Calculations on a (110) film of Nb3Au2 (about 10 Å thick) with DFT-HSE06 yield a density of states within about 0.2 eV of the Fermi level of 0.532 states/eV per atom.
With DFT-r2SCAN, we obtain for neutral As on the Al site (site 2 of 4) in In2Al2AsSb3 [Cm] (48-atom cell) (remark: doubtful) a net spin moment of the cell of 0.222 μB and a largest spin moment on one atom of 0.026 μB.
Calculations on a Ru-on-Fe substitution in iron trigallide [P4_2/mnm] (1 in 8) with DFT-PBEsol yield a lattice constant a of 6.211 Å, a lattice constant c of 6.491 Å, a mean distance from the doped site to its 9 nearest neighbours of 2.508 Å and a change in volume per atom of 1.618 %.
With PET-OMat-S (machine-learned potential), we obtain for Ti6BP2 [P-62m] an energy of formation of -0.9 eV/atom.
Calculations on a neutral Ge vacancy (site 1 of 3) in La2Pd3RuGe4 [P-4m2] (30-atom cell, from the pure elements) with PET-OMat-S (machine-learned potential) yield a defect formation energy of 1.2 eV.
Calculations on intermetallic Pt2NiAl3 [P4/mmm] with SevenNet-0 (machine-learned potential) (remark: doubtful: it relaxed to a cell whose proportions differ from the given one's by over 8%) yield a volume of 14 Å³/atom.
Calculations on the (10-10) surface of MoNi2 [P6/mmm] (10.5 Å film) with GAM yield a density of states within about 0.2 eV of the Fermi level of 1.182 states/eV per atom.
Calculations on intermetallic Ni2Sn3 [R-3c] with BLYP (remark: doubtful: it includes the strain energy of another functional's geometry) yield an energy of formation of 0.0 eV/atom.